A carbon dopant on a nitrogen site paired with a carbon dopant on a silicon site (CN–CSi) in beta-silicon nitride [P6_3/m] (charge +1, on the N site with 3 Si at 1.73 Å, atom: C with 1 C at 1.68 Å, 1 N at 1.82 Å and 2 Si at 1.93 Å, part of the defect) was studied in DFT (r2SCAN), where its ground-state q_Bader(C) equals -1.11 e.
Within HSE06 on r²SCAN geometries, an O atom (bonded to 1 In and 2 Zn; 2.98 Å from the defect) at interstitial H (charge -1; as a hydroxyl; nearest metals Zn at 2.5 Å, Zn at 2.5 Å, Ga at 2.7 Å, In at 2.9 Å and Ga at 3.0 Å) in InGaZnO4 in the amorphous phase (remark: such values missed their lab check; a learned potential made the glass; it may ionize in a larger cell; metals trap two of the electrons, and in HSE06 such forms are almost never as stable as charge +1) is found to have a ¹⁷O NMR quadrupolar coupling parameter C_Q of 4.59 MHz.
Al-terminated θ-CuAl2(100) with 7.8 O atoms per nm², deposited at random and annealed (mean of 2 samples, cut with its top layer 1.09 Å above the next (Al) layer, 115 Å² surface cell) was studied in LAK + Boltzmann transport (remark: the same calculation in r2SCAN missed its lab check on pure metals; the bare face reconstructs in this cell), where its 1 - p (0 for a specular surface) equals 0.806, its excess resistivity × film thickness per surface, thick-film limit, mean over current directions equals 11.98 μΩ cm nm, its surface-scattering contribution to the resistivity–thickness product per surface, thick-film limit, current along [001] equals 10.66 μΩ cm nm and its surface-scattering contribution to the resistivity–thickness product per surface, thick-film limit, current along [010] equals 13.31 μΩ cm nm.
3-atom In nucleus on H-terminated Si(111) (1 H per top Si) (unreacted with the surface) was studied in DFT (PBEsol) (remark: the same calculation in r2SCAN+rVV10 missed its lab check; rests on an intact structure that is metastable against reacting with the surface), where its energy of the heaped or upright form less the flat-lying form equals 0.36 eV.
Within r²SCAN+rVV10, a free-standing Hf0.5Zr0.5O2 slab (parent phase: monoclinic P21/c, orientation: (111), cation layers: 3) (Hf and Zr in alternate planes, in-plane lattice relaxed, with areas as cut, bare) (remark: not checked against measurements) is found to have a separation of cation layers 1 and 2 (layer 1 outermost, mean of the two faces) of 2.870 Å.
Within ωB97M-V/C-PCM//B3LYP-D4, the reaction of H2O2 with In(OH)2(H2O)–OIn(OH)2(H2O) (model compound for In2O3) in water that cleaves the In–O linkage but not the reagent's O–O bond (3 further explicit waters, etchant at 1 mol/L, a path on which the metal first binds the new group) (remark: this method missed its lab check; includes the metal's uptake of water; the metal may hold too few waters; forms with a further bridge, which can be much lower, were left out) is found to have a relative Gibbs energy of the pre-reactive complex (25 °C, separated reactants as zero) of -43.7 kJ mol⁻¹, a Gibbs energy of activation Δ‡G for TS1 measured from the isolated reactants (formation of the In-O bond, 25 °C) of -29.5 kJ mol⁻¹, a Gibbs free energy of the first intermediate (bond intact, new non-water ligand on the metal) relative to the separated reactants at 25 °C of -50.7 kJ mol⁻¹, a ΔG(separated reactants → TS2) at 25 °C with 2 H transfers in TS2 of -46.9 kJ mol⁻¹, a Gibbs free energy change at 25 °C from the separated reactants to the second intermediate, with the bond intact and a new non-water ligand on the metal center of -60.0 kJ mol⁻¹ and a ΔG(TS3, In–O cleavage) vs. separated reactants at 25 °C of -16.4 kJ mol⁻¹.
Within transition-state theory on rev-vdW-DF2//r²SCAN+rVV10, the etch step CF4(g) → CF3 (on 1 Pd) + F (on 3 Pd) (CF4 breaking its C-F bond) on (111)-oriented palladium with a clean surface (1.05 nm² cell) (remark: not checked against measurements; its electronic state is in doubt) is found to have a log10 of the rate in s⁻¹ at which a free site reacts over the barrier with the gas at 1 Torr, 25 °C of -31.9, a log10 of the rate in s⁻¹ at which a free site reacts over the barrier with the gas at 1 Torr, 250 °C of -16.2, a log10 of the rate in s⁻¹ at which a free site reacts over the barrier with the gas at 1 Torr, 600 °C of -7.6 and a base-10 logarithm of the forward rate constant in s⁻¹ at 25 °C, with the adsorbed state as the initial state of -23.9.
The reaction MoOF4 → MoOF3* + F* on clean (0001) facet of Ru (1.01 nm² cell) was studied in rev-vdW-DF2//r²SCAN+rVV10 (remark: r2SCAN+rVV10 missed its lab check on barriers; a higher saddle may lie on the way), where its transition-state energy referenced to the reactants at infinite separation equals -1.67 eV.